Simulation summary

Formula & Symmetry & Functional & avg. NN distance at the Na site (9 neighbors) [Å] \\
\hline
AuCuNa$_{2}$Se$_{2}$ & C2/m, no. 12 & DFT-PBEsol & 3.221 \\
AuNaSe$_{2}$Te & C2/c, no. 15 & DFT-PBEsol & 3.335 \\
NaSb & P2$_{1}$/c, no. 14 & DFT-r2SCAN & 3.438 \\